DFT results

VASP (PBE) run on TiN/1.8 nm HfO₂/0.4 nm SiO₂ gate stack (cap plane: 1 Sc, O plane: 3 N) finished: threshold voltage = 0.186 V, log10 of the gate leakage = -1.59 A/cm², channel charge = 10.7 10¹²/cm², effective work function = 4.38 eV
VASP (PBE) run on MoC on 1.8 nm HfO2 and 0.4 nm SiO2, oxygen plane with 3 N, contact plane with 4 Re finished: threshold voltage = -0.0619 V, log10 of the gate leakage = -0.639 A/cm², effective work function = 4.13 eV
VASP (PBE) run on TaC gate on 2.5 nm HfO₂ with a 0.5 nm SiO₂ interfacial layer and 3 N in the oxygen plane finished: threshold voltage = 0.114 V, log10 of the gate leakage = -5.00 A/cm², effective work function = 4.32 eV
Our DFT code (r2SCAN) run on WC/1.8 nm HfO₂/0.7 nm SiO₂ gate stack (cap plane: 1 Sc, O plane: 2 N) finished: threshold voltage = 0.123 V, log10 of the gate leakage = -3.12 A/cm², effective work function = 4.33 eV
Our DFT code (PBE) run on TiC gate on 1.8 nm HfO₂ with a 0.7 nm SiO₂ interfacial layer and 2 N in the oxygen plane finished: threshold voltage = -0.381 V, effective work function = 3.82 eV, work of separation = 6.01 J/m²
drift-diffusion with the PBEsol/HSE06 barrier run on HfN electrode on 1.8-nm-thick HfO₂ and 0.7-nm-thick SiO₂ with 1 Al and 1 Sc atoms in the capping plane plus 3 oxygen-plane and 4 contact-plane vacancies finished: threshold voltage = 0.479 V
Our DFT code (PBE) run on ZrN/HfO₂ (1.8 nm)/SiO₂ (0.7 nm) gate stack with 1 Zr in the cap plane, 3 vacancies in the oxygen plane, 4 vacancies in the contact plane and 1 C in the second plane finished: threshold voltage = 0.0604 V, log10 of the gate leakage = -2.85 A/cm², effective work function = 4.26 eV, work of separation = 8.36 J/m²
Our DFT code (r2SCAN) run on NbN-gated HfO₂(1.4 nm)/SiO₂(0.8 nm) incorporating 3 oxygen-plane N, 2 Hf plus 2 Ti in the contact plane, and 4 second-plane C finished: threshold voltage = -0.438 V, effective work function = 3.77 eV